According to DFT (r2SCAN), Ga2Mn5N in Cmmm has a maximum local magnetic moment of 3.57 μB, a magnetization of 0.40 T, a modulus of the electron spin polarization P(EF) of 2 % and a min(E_non-FM) − EFM of -117.1 meV per magnetic atom.